DFT results

| compound | functional | log10 of the forward rate constant in s⁻¹ (200 °C) | log10 of the forward rate constant in s⁻¹ (300 °C) | log10 of the forward rate constant in s⁻¹ (400 °C) | log10 of the backward rate constant in s⁻¹ (300 °C, per site at unit coverages) |
|---|---|---|---|---|---|
| the reaction cyclo[CH(SiI)CHCHCHCH]* → cyclo[CH(Si)CHCHCHCH]* + I* on Si-terminated IrSi(011) (axes b < a < c) | harmonic transition-state theory on RPBE//rev-vdW-DF2 | 9.3 | 10.0 | 10.4 | 7.1 |